Simulation summary

## Chevrel-phase Mo3Se4, (10-11) facet
DFT (r2SCAN) results
r2SCAN E_ads(NH3, molecular): -1.28 eV

## ScSe (space group P6_3/mmc), (10-10) facet
DFT (r2SCAN) results
r2SCAN E_ads(NH3, molecular): -1.08 eV

## CrB-type PrNi, (010) facet
DFT (r2SCAN) results
r2SCAN E_ads(NH3, molecular): -0.66 eV

## InAlBi2 (space group I-42d), (102) surface
DFT (r2SCAN) results
r2SCAN E_ads(NH3, molecular): -1.28 eV

## HoNi4In (space group Cmmm), (010) surface
DFT (r2SCAN) results
r2SCAN E_ads(NH3, molecular): -0.75 eV

## YNi4Zn2 (space group I4/mmm), (112) facet
DFT (r2SCAN) results
r2SCAN E_ads(NH3, molecular): -1.03 eV

## TaMn7Si8 (space group R3), (01-12) facet
DFT (r2SCAN) results
r2SCAN E_ads(NH3, molecular): -1.09 eV

## Al23VTe14S22 (space group P1), (010) facet
DFT (r2SCAN) results
r2SCAN E_ads(NH3, molecular): -1.92 eV